First-principles data

- Hf3S4Se2 (P3m1): MACE-MPA-0+D3(BJ) (machine-learned potential) bulk modulus 39 GPa
- Ta4Nb2V (Cmmm): GGA-PBEsol bulk modulus 197 GPa
- In3Ga2AlAs6 (C222): GGA-PBEsol bulk modulus 62 GPa
- Mg2KGaS4 (I-42m): PET-MAD-S 1.6 (machine-learned potential) bulk modulus 42 GPa
- Ag3TiF7 (R3m): GGA-PBEsol bulk modulus 73 GPa
- TiMoCu (P4/nmm): EAM (force field) bulk modulus 141 GPa
- CsLiTiF6 (P312): GGA-PBEsol bulk modulus 25 GPa
- HfCuIn (P63/mmc): MACE-MPA-0 (machine-learned potential) bulk modulus 110 GPa